Simulation summary

compound & space group & case & method & remark & substitution energy [eV] \\
\hline
Ti$_2$Ni$_2$AlSb & #160 & Zr$_{\mathrm{Ti}}$ (site 1 of 2), 1 out of 8 & PET-MAD-S 1.6 (machine-learned potential) & - & -0.23 \\
In$_3$AlAs$_3$Bi & #38 & Se$_{\mathrm{Bi}}$, 1 out of 4 & revPBE+D3(BJ) & doubtful: it includes the strain energy of another functional's geometry & -1.50 \\
SnSi$_2$CGe$_2$ & #156 & Sb$_{\mathrm{Ge}}$ (next to 3 Si and 1 Sn), 1 out of 8 & DFT-LDA & - & 1.15 \\
Pt$_3$S$_2$Se$_4$ & #156 & Sb$_{\mathrm{S}}$ (site 1 of 2), 1 out of 8 & DFT (PBEsol) & doubtful: it includes the strain energy of another functional's geometry & 0.00 \\
ordered Si$_{1.5}$Ge$_{1.5}$N$_4$ & #9 & O$_{\mathrm{N}}$ (site 4 of 8), 1 out of 16 & PBEsol+D3 & doubtful: it includes the strain energy of another functional's geometry & -0.23 \\
Ti2Cl3Br3 & - & Pb substituting for Ti in a sheet, 1 in 8 & PET-OMat-S (machine-learned potential) & - & 1.48 \\
ordered Si$_{0.5}$Ge$_{0.5}$ & #4 & Ga$_{\mathrm{Si}}$ (site 7 of 8), 1 out of 16 & MACE-MPA-0 (machine-learned potential) & - & 0.15 \\
Al$_6$PAs$_5$ & #6 & Mg$_{\mathrm{Al}}$ (site 5 of 6), 1 out of 12 & r2SCAN meta-GGA & - & 1.03 \\